Simulation summary

Q: What does r2SCAN+rVV10 give for a film of Sb2Se3(100) on orthorhombic BaTiO3(010)?
A: The work of interfacial separation is 0.550 J/m2, the shortest interatomic distance across the interface is 3.00 Å and the potential step due to the interface dipole is -0.0161 eV.

Task: estimate the r2SCAN+rVV10 result for a film of CaAl4O7(100) on monoclinic Al2O3(100).
Answer: work of interfacial separation 0.793 J/m2, shortest interatomic distance across the interface 1.90 Å and potential step due to the interface dipole -0.906 eV

Task: estimate the r2SCAN+rVV10 result for a film of Pt(100) on Bi2GeO5(110) (remark: this method failed a lab check: work of separation).
Answer: work of interfacial separation 1.32 J/m2

Task: estimate the r2SCAN+rVV10 result for a film of RuO2(110) on Zn(0001), lattice match 2.
Answer: work of interfacial separation 1.52 J/m2, shortest interatomic distance across the interface 1.97 Å and contact potential 1.23 eV

Task: estimate the r2SCAN+rVV10 result for P-6m2 NbN(10-11) on Pmc21 AlGaN2(010) [wurtzite (10-10)] (remark: this method failed a lab check: work of separation).
Answer: work of interfacial separation 2.80 J/m2

Q: What does r2SCAN+rVV10 give for a film of CaF2(111) on Ba3Nb2O8(0001)?
A: The work of interfacial separation is 0.346 J/m2, the shortest interatomic distance across the interface is 2.32 Å and the potential step due to the interface dipole is 1.22 eV.

Q: What does r2SCAN+rVV10 give for a film of SrCl2(111) on BaAgSb(0001)?
A: The work of interfacial separation is 0.381 J/m2, the shortest interatomic distance across the interface is 3.17 Å and the potential step due to the interface dipole is 1.47 eV.

Q: What does r2SCAN+rVV10 give for a film of AlAs(110) on InVO4(112)?
A: The work of interfacial separation is 1.33 J/m2, the shortest interatomic distance across the interface is 1.71 Å and the potential step due to the interface dipole is 0.0194 eV.

Q: What does r2SCAN+rVV10 give for a film of NaI(100) on NaInSe2(10-14)?
A: The work of interfacial separation is 0.222 J/m2, the shortest interatomic distance across the interface is 3.10 Å and the potential step due to the interface dipole is 0.0111 eV.

Task: estimate the r2SCAN+rVV10 result for a film of perovskite CaSnO3(100) on GaP(110).
Answer: work of interfacial separation 1.47 J/m2, shortest interatomic distance across the interface 1.96 Å and potential step due to the interface dipole -1.05 eV

Task: estimate the r2SCAN+rVV10 result for a film of Na2Te(110) on Bi12GeO20(110).
Answer: work of interfacial separation 0.750 J/m2, shortest interatomic distance across the interface 2.27 Å and potential step due to the interface dipole -0.297 eV

Q: What does r2SCAN+rVV10 give for I4/mmm Sr2ZnN2(001) on F-43m GaP(100)?
A: The work of interfacial separation is 1.56 J/m2, the shortest interatomic distance across the interface is 1.91 Å and the potential step due to the interface dipole is -3.02 eV.